Simulation summary

Q: What does MACE-MPA-0 (machine-learned potential) give for ZnPdP [F-43m, #216]?
A: The speed of sound (longitudinal, polycrystalline) is 3.945 km/s, the polycrystalline transverse sound velocity is 0.908 km/s and the Debye temperature (elastic) is 121.8 K.

Q: What does GGA-PBEsol give for Ta3VRh4 [I4/mmm, #139]?
A: The speed of sound (longitudinal, polycrystalline) is 5.250 km/s, the polycrystalline transverse sound velocity is 2.616 km/s and the Debye temperature (elastic) is 355.4 K.

Q: What does r²SCAN give for Ag2Ge2Si2As5P [P1, #1]?
A: The speed of sound (longitudinal, polycrystalline) is 4.652 km/s, the polycrystalline transverse sound velocity is 2.418 km/s and the Debye temperature (elastic) is 285.3 K.

Task: estimate the GGA-PBEsol result for YCu3Zn2 [Cmmm, #65].
Answer: speed of sound (longitudinal, polycrystalline) 4.900 km/s, polycrystalline transverse sound velocity 2.599 km/s and Debye temperature (elastic) 350.7 K

Task: estimate the GGA-PBEsol result for Y2NiZnSi2 [Pmm2, #25].
Answer: speed of sound (longitudinal, polycrystalline) 5.622 km/s, polycrystalline transverse sound velocity 3.147 km/s and Debye temperature (elastic) 395.1 K

Q: What does GGA-PBEsol give for Ca3SbBrCl2 [P4/mmm, #123]?
A: The speed of sound (longitudinal, polycrystalline) is 4.518 km/s, the polycrystalline transverse sound velocity is 2.653 km/s and the Debye temperature (elastic) is 282.2 K.

Task: estimate the MACE-MPA-0 (machine-learned potential) result for Ti6Al2O [Fm-3m, #225].
Answer: speed of sound (longitudinal, polycrystalline) 6.863 km/s, polycrystalline transverse sound velocity 3.099 km/s and Debye temperature (elastic) 419.5 K

Q: What does PET-MAD-S 1.6 (machine-learned potential) give for CaYIr4 [F-43m, #216]?
A: The speed of sound (longitudinal, polycrystalline) is 4.424 km/s, the polycrystalline transverse sound velocity is 2.237 km/s and the Debye temperature (elastic) is 286.0 K.

Q: What does r²SCAN give for In4BiN3 [P-43m, #215]?
A: The speed of sound (longitudinal, polycrystalline) is 4.029 km/s, the polycrystalline transverse sound velocity is 1.689 km/s and the Debye temperature (elastic) is 209.2 K.

Task: estimate the r²SCAN result for V3Ag [Pm-3n, #223] (remark: doubtful).
Answer: speed of sound (longitudinal, polycrystalline) 5.997 km/s, polycrystalline transverse sound velocity 3.138 km/s and Debye temperature (elastic) 430.7 K

Task: estimate the PET-OMat-S (machine-learned potential) result for Ta6GaSi [Pm-3].
Answer: speed of sound (longitudinal, polycrystalline) 4.234 km/s, polycrystalline transverse sound velocity 1.915 km/s and Debye temperature (elastic) 249.0 K

Q: What does r²SCAN give for K2EuCdBiSb [I212121, #24]?
A: The speed of sound (longitudinal, polycrystalline) is 2.674 km/s, the polycrystalline transverse sound velocity is 1.500 km/s and the Debye temperature (elastic) is 149.2 K.

Q: What does PET-OMAD-S (machine-learned potential) give for LiMgPtSn [F-43m]?
A: The speed of sound (longitudinal, polycrystalline) is 4.052 km/s, the polycrystalline transverse sound velocity is 2.122 km/s and the Debye temperature (elastic) is 277.6 K.

Task: estimate the PET-OMAD-S (machine-learned potential) result for MgScPtRh [F-43m, #216].
Answer: speed of sound (longitudinal, polycrystalline) 4.373 km/s, polycrystalline transverse sound velocity 1.929 km/s and Debye temperature (elastic) 258.8 K

Task: estimate the GGA-PBEsol result for SrZnInGa2 [Imm2, #44].
Answer: speed of sound (longitudinal, polycrystalline) 3.885 km/s, polycrystalline transverse sound velocity 2.210 km/s and Debye temperature (elastic) 262.3 K

Q: What does PET-OMat-S (machine-learned potential) give for MnRuPtAl [F-43m, #216]?
A: The speed of sound (longitudinal, polycrystalline) is 5.439 km/s, the polycrystalline transverse sound velocity is 2.955 km/s and the Debye temperature (elastic) is 407.2 K.

Q: What does GGA-PBEsol give for MgZnY4O8 [F-43m, #216]?
A: The speed of sound (longitudinal, polycrystalline) is 6.599 km/s, the polycrystalline transverse sound velocity is 3.616 km/s and the Debye temperature (elastic) is 497.0 K.

Task: estimate the PET-OMAD-S (machine-learned potential) result for CuSbSn [F-43m, #216].
Answer: speed of sound (longitudinal, polycrystalline) 3.334 km/s, polycrystalline transverse sound velocity 1.042 km/s and Debye temperature (elastic) 125.2 K

Task: estimate the SOGGA result for AgRhS2 [R3m].
Answer: speed of sound (longitudinal, polycrystalline) 4.843 km/s, polycrystalline transverse sound velocity 2.203 km/s and Debye temperature (elastic) 285.8 K

Q: What does GGA-PBEsol give for ordered Mo0.5W0.5Pt5 [C2/m, #12]?
A: The speed of sound (longitudinal, polycrystalline) is 4.572 km/s, the polycrystalline transverse sound velocity is 2.246 km/s and the Debye temperature (elastic) is 304.2 K.

Q: What does GGA-PBEsol give for Sr2SiGeN4 [I-4, #82]?
A: The speed of sound (longitudinal, polycrystalline) is 6.498 km/s, the polycrystalline transverse sound velocity is 3.603 km/s and the Debye temperature (elastic) is 501.1 K.

Q: What does GGA-PBEsol give for La2IrNi2 [Immm, #71]?
A: The speed of sound (longitudinal, polycrystalline) is 3.648 km/s, the polycrystalline transverse sound velocity is 1.430 km/s and the Debye temperature (elastic) is 180.8 K.

Q: What does GGA-PBEsol give for HfZr2BC [C2/c, #15] (remark: doubtful: it relaxed to a cell whose proportions differ from the given one's by over 8%)?
A: The speed of sound (longitudinal, polycrystalline) is 5.946 km/s, the polycrystalline transverse sound velocity is 3.489 km/s and the Debye temperature (elastic) is 459.6 K.

Q: What does GGA-PBEsol give for Ba2Al3Sn [Pmm2]?
A: The speed of sound (longitudinal, polycrystalline) is 4.401 km/s, the polycrystalline transverse sound velocity is 2.702 km/s and the Debye temperature (elastic) is 283.1 K.